Computed values

Crystal & Theory & Remark & Step-foot site energy referenced to the terrace [eV] \\
\hline
Pt/Cu(100), single adatom at a close-packed step & DFT (PBEsol) & - & -0.549 \\
Au/Mo(110), single adatom at a close-packed step & DFT (PBEsol) & - & -0.490 \\
one adsorbed Ru atom at an A-type step (square, {100}-like step face) on Ru(0001) & DFT (PBEsol) & - & -1.194 \\
single Ir adatom at a B-type step on Ir(111) with Si in every other edge site & r2SCAN+rVV10 & the adatom is metastable, as it's lower once it enters or rearranges the surface; the added element's arrangement is assumed & -1.376 \\
single Rh adatom at an A-type step on Rh(111) with Zn in every other edge site & r2SCAN+rVV10 & the slab's magnetism may be an artefact; the added element's arrangement is assumed & -1.185 \\
single Mo adatom at a triangular-microfacet step edge (B step) on the (111) face of Al & RPBE & the adatom is metastable, as it's lower once it enters or rearranges the surface; functionals disagree on its spin & -1.453 \\
Mo monomer at an A step (square microfacet) on Co(0001) & r2SCAN+rVV10 & functionals disagree on its spin & -0.813 \\
Ru/Ta(110), single adatom at a close-packed step & DFT (PBEsol) & - & -0.828 \\